First-principles data

We ran ωB97M-V with measured sublimation enthalpies on the reaction Mo((CH3)3CN)2(N(CH3)2)2(g) + 8/3 O3(g) → Mo(s) + 2 CH3C(CH2)CH3(g) + 4 CO2(g) + 7 H2(g) + 2 N2(g) (remark: this method missed its lab check) and found that its reaction enthalpy at 298 K is -20.69 eV.
We ran ωB97M-V with measured sublimation enthalpies on the reaction Ru(CH2CHCHCH2)(CO)3(g) + 11/2 O2(g) → Ru(s) + 7 CO2(g) + 3 H2(g) (remark: this method missed its lab check) and found that its reaction enthalpy at 298 K is -24.37 eV.
We ran CCSD(T) with measured sublimation enthalpies and rev-vdW-DF2's formation energy of the solid on the reaction TiCl4(g) + 7/2 [AlI3]2(g) + 13/2 H2(g) → Al3Ti(s) + 4 AlClI2(g) + 13 HI(g) and found that its reaction enthalpy at 298 K is 14.50 eV.
When the reaction Ru(acac)2(CO)2(g) + SiCl4(g) + 9 H2(g) → RuSi(s) + 5 C2H4(g) + 2 CO(g) + 4 HCl(g) + 4 H2O(g) (acac: acetylacetonate) is calculated with CCSD(T) with measured sublimation enthalpies and rev-vdW-DF2's formation energy of the solid, the reaction enthalpy at 298 K is 3.19 eV.
When the reaction 2 Ni(Me-amd)2(g) + SiH4(g) → Ni2Si(s) + 4 CH3CHNCH3(g) + 4 HCN(g) + 4 H2(g) (Me-amd: N,N'-dimethylacetamidinate) is calculated with ωB97M-V with measured sublimation enthalpies and rev-vdW-DF2's formation energy of the solid (remark: this method missed its lab check), the reaction enthalpy at 298 K is 2.00 eV.
We ran ωB97M(2) with measured sublimation enthalpies and rev-vdW-DF2's formation energy of the solid on the reaction 3 RhCl(PF3)2(g) + 11/2 SiH3CH3(g) → Rh3Si4(s) + 6 PF3(g) + 3/2 SiCl2(g) + 33/4 H2(g) + 11/2 CH3(g) (remark: the same calculation in ωB97M-V missed its lab check) and found that its reaction enthalpy at 298 K is 5.50 eV.
When the reaction Sc(Me-amd)3(g) + 3/2 [AlI3]2(g) + 3 H2(g) → Al3Sc(s) + 3 CH3CHNCH3(g) + 3 HCN(g) + 9 HI(g) (Me-amd: N,N'-dimethylacetamidinate) is calculated with ωB97M-V with measured sublimation enthalpies and rev-vdW-DF2's formation energy of the solid (remark: this method missed its lab check), the reaction enthalpy at 298 K is 17.15 eV.
When Mo(CO)6(g) + Si2H6(g) → MoSi2(s) + 6 CO(g) + 3 H2(g) is calculated with ωB97M-V with measured sublimation enthalpies and rev-vdW-DF2's formation energy of the solid (remark: this method missed its lab check), the reaction enthalpy at 298 K is 0.25 eV.
When the reaction IrCp(CO)2(g) + 1/6 (CH3)3CNH2(g) → Ir(s) + CpH(g) + 1/6 CH3CCH(g) + 1/6 HCN(g) + 2 CO(g) is calculated with CCSD(T) with measured sublimation enthalpies, the reaction enthalpy at 298 K is 1.72 eV.
We ran ωB97M-V with measured sublimation enthalpies and rev-vdW-DF2's formation energy of the solid on the reaction Rh(C2H4)2Cp(g) + 2 Al(C2H5)3(g) → RhAl(s) + Al(C2H5)2Cp(g) + 5 C2H4(g) + C2H6(g) + H2(g) (remark: this method missed its lab check) and found that its reaction enthalpy at 298 K is -0.92 eV.
We ran ωB97M-V with measured sublimation enthalpies and rev-vdW-DF2's formation energy of the solid on the reaction TaBr5(g) + 2 SiCl4(g) + 13/2 H2(g) → TaSi2(s) + 5 HBr(g) + 8 HCl(g) (remark: this method missed its lab check) and found that its reaction enthalpy at 298 K is 7.73 eV.
When the reaction TaCl5(g) + 3/2 [AlCl3]2(g) + 7 H2(g) → Al3Ta(s) + 14 HCl(g) is calculated with ωB97M(2) with measured sublimation enthalpies and rev-vdW-DF2's formation energy of the solid (remark: the same calculation in ωB97M-V missed its lab check), the reaction enthalpy at 298 K is 13.71 eV.
We ran ωB97M(2) with measured sublimation enthalpies and rev-vdW-DF2's formation energy of the solid on the reaction Nb(CH3)3Cl2(g) + 37/4 SiH2Cl2(g) → NbSi2(s) + 17/4 SiCl4(g) + 3 SiH3CH3(g) + 3 H2(g) + 7/2 HCl(g) (remark: the same calculation in ωB97M-V missed its lab check) and found that its reaction enthalpy at 298 K is -2.06 eV.
We ran ωB97M-V with measured sublimation enthalpies and rev-vdW-DF2's formation energy of the solid on the reaction Co(acac)2(g) + 2 SiH3N(CH3)2(g) → CoSi2(s) + 2 CH3NCH2(g) + 3 C2H2(g) + 4 CO(g) + 8 H2(g) (acac: acetylacetonate) (remark: this method missed its lab check) and found that its reaction enthalpy at 298 K is 11.98 eV.
We ran ωB97M(2) with measured sublimation enthalpies on the reaction Rh(C2H4)2Cp(g) + 5/4 (CH3)3CNH2(g) → Rh(s) + 51/8 C2H4(g) + 5/4 HCN(g) (remark: the same calculation in ωB97M-V missed its lab check) and found that its reaction enthalpy at 298 K is 4.93 eV.
When the reaction TiF4(gas) + 8 SiH3Cl(gas) ⟶ TiSi2(solid) + 4 SiCl2(gas) + 2 SiF2(gas) + 12 H2(gas) is calculated with CCSD(T) with measured sublimation enthalpies and rev-vdW-DF2's formation energy of the solid, the reaction enthalpy at 298 K is 6.52 eV.